DFT results

## RuAgCuIn (Pmmm)
SevenNet-0 (machine-learned potential) results
remark: without LO-TO splitting
highest-frequency Γ mode without LO–TO splitting: 195 1/cm

## orthorhombic indium gallium sulfide In₂GaS₃ (Immm), (001) in-plane biaxial strain of +1.5%, no out-of-plane cell relaxation
DFT (PBEsol) results
density of states N(E) averaged over approximately E_F ± 0.2 eV: 0.311 states/eV per atom